Computed values

| formula | space group | case | method | remark | result |
|---|---|---|---|---|---|
| Sc3Ni8In | P3m1 | - | vdW-DF3-opt1 | - | density of states within about 0.4 eV of the Fermi level 0.831 states/eV per atom |
| AgSbO2 | P21/m | - | HSE06+BSE | - | binding energy of the lowest direct exciton 0.319 eV |
| V5Ba5O14 | P-3m1, #164 | Zr-for-vanadium substitution (site 2 of 3), 1 out of 5 | DFT (PBEsol) | - | density of states within about 0.4 eV of the Fermi level 0.348 states/eV per atom; spin polarisation near the Fermi level 71.11 %; net spin moment of the cell 4 μB; largest spin moment on one atom 1.172 μB |
| PdAsS(001) | P2_13, #198 | slab thickness = 11.8 Å | HSE06 hybrid DFT | doubtful: this k-mesh is coarse for a metal | ionization energy 5.37 eV |
| Si3C(001) | Cmcm, #63 | slab thickness = 5.0 Å | DFT (PBEsol) | - | density of states within about 0.2 eV of the Fermi level 0.358 states/eV per atom |
| In2TlRbI4 | P2/m, #10 | - | r2SCAN meta-GGA | doubtful | hole mass (harmonic mean over directions) 0.376 m_e |
| NiCl2 (nickel chloride) | P6_3mc, #186 | 2D slab, layer count 3 | TASK | - | ionization energy 7.37 eV |
| SnHgAg2Se2Te2 | C2, #5 | Pb-for-Ag substitution, 1 out of 8 | r2SCAN meta-GGA | - | lattice constant a 14.15 Å; lattice constant b 6.361 Å; lattice constant c 6.223 Å; mean distance from the doped site to its 4 nearest neighbours 3.033 Å; change in volume per atom 2.356 % |